* beta-N4Si3, platinum at the silicon position, charge -3, spin 1/2, about C1 symmetry, nucleus: N with 3 Si at 1.70 to 1.82 Å, 3.02 Å from the atom with the most spin: r2SCAN on HSE06 geometries (remark: in a test radical the isotropic part was over 25% off the all-electron value) isotropic ¹⁴N hyperfine coupling a 3.86 MHz, axial ¹⁴N hyperfine coupling b (A∥ = a + 2b) 0.63 MHz